Calculated properties

Q: What does r2SCAN+U give for rhombohedral FeSb<sub>3</sub>P<sub>6</sub>O<sub>24</sub> (R3, rhombohedral)?
A: The Pugh's ratio B/G is 1.45, the speed of longitudinal sound waves is 6.05 km s⁻¹, the transverse speed of sound is 3.63 km s⁻¹, the mean sound velocity v<sub>m</sub> is 4.01 km s⁻¹, the Debye temp. is 507 K and the glass limit of κ<sub>lat</sub> is 1.3 W/(m·K).

Q: What does r2SCAN shifted to the HSE06 gap give for cubic V<sub>4</sub>SnS<sub>8</sub> (F-43m, cubic)?
A: The static refractive index n(0) is 3.26, the ε<sub>∞</sub> is 10.6, the optical constant n at 589 nm is 3.16, the photon energy at which the direct absorption coefficient reaches 1 μm⁻¹ is 1.30 eV, the calculated absorption threshold measured from the band-gap energy is 0.10 eV and the photon energy at which the direct absorption coefficient reaches 10 μm⁻¹ is 1.42 eV.